Computed values

According to DFT-PBEsol, substitutional Cl on the F site (Cl_{F}) (site 5 of 5) in AgSeF5 in Cc (1 in 20) (remark: doubtful: a label or description may not fit the structure that was computed) has a mean separation between the doped site and its nearest neighbour (NN) of 2.416 Å. According to DFT (r2SCAN), substitutional Se on the Cl site (Se_{Cl}) in CsICl6 in R-3m (1 in 24) has a mean separation between the doped site and its nearest neighbour (NN) of 2.128 Å and a per-atom volume change ΔV/V_0 of 14.53 %.